Simulation summary

We ran HSE06 on r2SCAN+rVV10 geometries on a substrate-free ZrO2 film 6 cation layers thick, cut parallel to the (001) plane of the monoclinic P21/c crystal (HCl adsorbed on both faces, 1 per 27 Å² on each) (remark: not checked against measurements; sensitive to the arrangement of H; the k-mesh can miss a band edge) and found that its bulk-referenced EA on the higher-vacuum-level side of the slab is 3.15 eV and its electron affinity from the bulk CBM at the surface with the lower vacuum level is 3.11 eV.
We ran one-shot HSE06 on r2SCAN+rVV10 orbitals and geometries on a free-standing (111) film of 3 cation layers cut from monoclinic (P21/c) Hf0.5Zr0.5O2 (Hf and Zr in alternate planes, in-plane lattice relaxed, with areas as cut, bare) (remark: not checked against measurements; the k-mesh can miss a band edge) and found that its electron affinity measured from the bulk EC to the mean of the two surface vacuum levels is 2.58 eV.
When a free-standing (112) slab of tetragonal (P42/nmc) HfO2 with 8 cation layers (HF adsorbed on both surfaces at 1 per 36 Å² each, indexed to lattice parameters 3.6, 3.6 and 5.2 Å) is calculated with r2SCAN+rVV10 (remark: not checked against measurements; it may have no barrier to the lower form; sensitive to the arrangement of H; only metastable; the k-mesh can miss a band edge), the electron affinity measured from the bulk EC to the mean of the two surface vacuum levels is 3.56 eV.